Calculated properties

MgFeO2 (space group P4/mmm) by SevenNet-l3i5 (machine-learned potential) → average volume per atom 11.4 Å³ per atom